With r²SCAN, we obtain for CaBiF<sub>7</sub> (C2/c, monoclinic) a ρ of 4.97 g/cm^3 and an energy of cohesion of 3.93 eV per atom.
With GGA-PBE, we obtain for SrRu<sub>2</sub>P<sub>2</sub> (I4/mmm, tetragonal) a ρ of 6.28 g/cm^3, a formation energy ΔE<sub>cp</sub> relative to the most competing phases of -252 meV atom⁻¹, an energy of cohesion of 5.35 eV per atom and an electronic DOS g(E<sub>F</sub>) of 0.33 per eV per atom.
With r2SCAN+U, we obtain for BiNiO(AsO4) (P-1) a ρ of 6.71 g/cm^3 and a formation energy ΔE<sub>cp</sub> relative to the most competing phases of -12 meV atom⁻¹.
Calculations on K4TeI2 (P4122) with r2SCAN+rVV10 yield a ρ of 2.35 g/cm^3, a formation energy ΔE<sub>cp</sub> relative to the most competing phases of 118 meV atom⁻¹ and an energy of cohesion of 2.67 eV per atom.
With r2SCAN+U, we obtain for Bi<sub>3</sub>Mn<sub>2</sub>Sb<sub>3</sub>O<sub>14</sub> (R-3m, rhombohedral) a ρ of 7.68 g/cm^3 and a formation energy ΔE<sub>cp</sub> relative to the most competing phases of -9 meV atom⁻¹.
With GGA-PBE, we obtain for Cu<sub>3</sub>O<sub>4</sub> (P2<sub>1</sub>/c, monoclinic) a ρ of 5.52 g/cm^3, an energy of cohesion of 3.78 eV per atom and an electronic DOS g(E<sub>F</sub>) of 0.44 per eV per atom.
With r2SCAN+rVV10, we obtain for Pb<sub>2</sub>InF<sub>7</sub> (Cm, monoclinic) a ρ of 7.41 g/cm^3, a formation energy ΔE<sub>cp</sub> relative to the most competing phases of 37 meV atom⁻¹ and an energy of cohesion of 4.20 eV per atom.
With r²SCAN, we obtain for two-layer pseudowollastonite (calcium metasilicate) a ρ of 2.92 g/cm^3, a formation energy ΔE<sub>cp</sub> relative to the most competing phases of 17 meV atom⁻¹ and an energy of cohesion of 6.31 eV per atom. Experiment gives it a density of 2.9 g/cm³ (pseudowollastonite).
Calculations on iron vanadate (P2/c, monoclinic) with GGA-PBE yield a ρ of 4.20 g/cm^3 and an energy of cohesion of 5.59 eV per atom. Experimentally, FeVO4 (P-1) has a density of 3.6 g/cm³.
Calculations on ScCrN2 (Fd-3m) with r2SCAN+rVV10 yield a ρ of 5.23 g/cm^3 and an energy of cohesion of 6.00 eV per atom.
Calculations on BaPtP (P2<sub>1</sub>3, cubic) with GGA-PBE yield a ρ of 8.40 g/cm^3, a formation energy ΔE<sub>cp</sub> relative to the most competing phases of -197 meV atom⁻¹, an energy of cohesion of 4.76 eV per atom and an electronic DOS g(E<sub>F</sub>) of 0.32 per eV per atom.
With GGA-PBE, we obtain for Ba<sub>2</sub>PdWO<sub>6</sub> (Fm-3m, cubic) a ρ of 7.62 g/cm^3, a formation energy ΔE<sub>cp</sub> relative to the most competing phases of 103 meV atom⁻¹ and an energy of cohesion of 5.61 eV per atom.
Calculations on ZrTa<sub>2</sub>V<sub>6</sub> (P-3m1, trigonal) with GGA-PBE yield a ρ of 8.99 g/cm^3, a formation energy ΔE<sub>cp</sub> relative to the most competing phases of 34 meV atom⁻¹, an energy of cohesion of 6.12 eV per atom and an electronic DOS g(E<sub>F</sub>) of 1.98 per eV per atom.
With r²SCAN, we obtain for LuYCl<sub>6</sub> (R3, rhombohedral) a ρ of 3.18 g/cm^3, a formation energy ΔE<sub>cp</sub> relative to the most competing phases of 1 meV atom⁻¹ and an energy of cohesion of 4.63 eV per atom.
With r2SCAN+U, we obtain for Zn<sub>2</sub>FeWO<sub>6</sub> (P1, triclinic) a ρ of 7.10 g/cm^3 and a formation energy ΔE<sub>cp</sub> relative to the most competing phases of 63 meV atom⁻¹.
Calculations on CaLa<sub>2</sub>MgAl<sub>2</sub> (Cmmm, orthorhombic) with GGA-PBE yield a ρ of 3.89 g/cm^3, a formation energy ΔE<sub>cp</sub> relative to the most competing phases of 68 meV atom⁻¹, an energy of cohesion of 3.36 eV per atom and an electronic DOS g(E<sub>F</sub>) of 1.07 per eV per atom.
Calculations on KCd<sub>2</sub>IO<sub>6</sub> (R3, rhombohedral) with r²SCAN yield a ρ of 5.65 g/cm^3, a formation energy ΔE<sub>cp</sub> relative to the most competing phases of -4 meV atom⁻¹ and an energy of cohesion of 3.16 eV per atom.
With GGA-PBE, we obtain for half-Heusler ErPdBi a ρ of 10.70 g/cm^3 and an electronic DOS g(E<sub>F</sub>) of 0.02 per eV per atom.
With r²SCAN, we obtain for Mg<sub>3</sub>Ni<sub>2</sub>H<sub>12</sub> (P-4m2, tetragonal) a ρ of 2.66 g/cm^3, a formation energy ΔE<sub>cp</sub> relative to the most competing phases of 77 meV atom⁻¹, an energy of cohesion of 2.61 eV per atom and an electronic DOS g(E<sub>F</sub>) of 0.20 per eV per atom.
Calculations on CaMnPd<sub>2</sub>O<sub>6</sub> (C2/m, monoclinic) with r2SCAN+U yield a ρ of 5.05 g/cm^3, a formation energy ΔE<sub>cp</sub> relative to the most competing phases of 173 meV atom⁻¹ and an electronic DOS g(E<sub>F</sub>) of 0.19 per eV per atom.
Calculations on CuFeCl<sub>6</sub> (P2/c, monoclinic) with r2SCAN+rVV10 yield a ρ of 3.00 g/cm^3 and an energy of cohesion of 2.95 eV per atom.
Calculations on Li<sub>2</sub>MgPb<sub>5</sub> (C2/m, monoclinic) with r²SCAN yield a ρ of 8.33 g/cm^3, a formation energy ΔE<sub>cp</sub> relative to the most competing phases of 61 meV atom⁻¹, an energy of cohesion of 2.50 eV per atom and an electronic DOS g(E<sub>F</sub>) of 0.37 per eV per atom.
With r2SCAN+rVV10, we obtain for Th3Pt3Bi4 (I-43d) a ρ of 13.84 g/cm^3, a formation energy ΔE<sub>cp</sub> relative to the most competing phases of -142 meV atom⁻¹ and an energy of cohesion of 5.80 eV per atom.
With GGA-PBE, we obtain for Sc<sub>4</sub>ZrAlSi<sub>4</sub> (Amm2, orthorhombic) a ρ of 3.65 g/cm^3, a formation energy ΔE<sub>cp</sub> relative to the most competing phases of 32 meV atom⁻¹, an energy of cohesion of 5.20 eV per atom and an electronic DOS g(E<sub>F</sub>) of 0.57 per eV per atom.
Calculations on MnGeTe<sub>2</sub> (R-3m, rhombohedral) with GGA-PBE yield a ρ of 6.20 g/cm^3, a formation energy ΔE<sub>cp</sub> relative to the most competing phases of 98 meV atom⁻¹, an energy of cohesion of 3.17 eV per atom and an electronic DOS g(E<sub>F</sub>) of 0.03 per eV per atom.
With r2SCAN+rVV10, we obtain for Cs2NaTiBr6 (Fm-3m) a ρ of 4.21 g/cm^3, a formation energy ΔE<sub>cp</sub> relative to the most competing phases of 0 meV atom⁻¹ and an energy of cohesion of 3.46 eV per atom.
Calculations on NpMn2Ge2 (I4/mmm) with GGA-PBE yield a ρ of 9.73 g/cm^3, a formation energy ΔE<sub>cp</sub> relative to the most competing phases of -6 meV atom⁻¹, an energy of cohesion of 4.28 eV per atom and an electronic DOS g(E<sub>F</sub>) of 1.26 per eV per atom.
Calculations on cadmium indium telluride (I-42m, tetragonal) with r2SCAN+rVV10 yield a ρ of 5.76 g/cm^3 and an energy of cohesion of 2.85 eV per atom. Experimentally, CdIn2Te4 (defect chalcopyrite, I-4) has a density of 5.9 g/cm³.
With r2SCAN+U, we obtain for CuVO<sub>3</sub> (Cmcm, orthorhombic) a ρ of 3.94 g/cm^3.
Calculations on MnCrGeO6 (Amm2) with r2SCAN+U yield a ρ of 5.43 g/cm^3, a formation energy ΔE<sub>cp</sub> relative to the most competing phases of 13 meV atom⁻¹ and an electronic DOS g(E<sub>F</sub>) of 0.13 per eV per atom.
With r2SCAN+rVV10, we obtain for sodium cobalt oxide (NaCo₃O₆) (Cm, No. 8) a ρ of 4.42 g/cm^3, a formation energy ΔE<sub>cp</sub> relative to the most competing phases of 22 meV atom⁻¹ and an energy of cohesion of 4.69 eV per atom.
With r²SCAN, we obtain for Ag3SCl (R3) a ρ of 6.01 g/cm^3, a formation energy ΔE<sub>cp</sub> relative to the most competing phases of 24 meV atom⁻¹ and an energy of cohesion of 2.89 eV per atom.